First-principles data

formula	system	theory	remark	reaction energy referenced to isolated reactants, with the products fully separated [eV]
a C dangling bond (backed by three Si, a C adatom on the hollow site) near the interface of SiO2 on the polar faces of 4H-SiC (model 4)	0.5 Å into the amorphous SiO2 from interface 1, the Si face, (0001), of 4H-SiC against SiO2, total charge 0, reaction: C• + H2 → C-H + H	HSE06	one path at one site in one model; this method missed its lab check	-0.12
Si DB with Si_2O backbonding near the interface of Al₂O₃/SiO₂/Si(001)	0.5 Å into the Si from interface 1, the upper (001) face of Si against SiO2, total charge 0, reaction: Si• + H2 → Si-H + H	r2SCAN	one path at one site in one model; the same calculation in HSE06 missed its lab check	1.02
an N dangling bond (backed by three Ga) near the interface of Al2SiO5 on GaN(0001)	1.1 Å into the GaN from interface 2, the N face, (000-1), of GaN against Al2SiO5, total charge 0, reaction: N• + H2 → N-H + H	LC-ωPBE	one path at one site in one model; the dangling bond's spin starts on another atom; not checked against measurements	-0.42
Ga dangling bond with two Sb and one O back-bond near the Al₂O₃/Ga-terminated GaSb(001) interface	0.2 Å into the GaSb from interface 1, the upper cation-terminated (001) face of GaSb against Al2O3, total charge 0, reaction: Ga• + H2 → Ga-H + H	LC-ωPBE	one path at one site in one model; not checked against measurements	1.31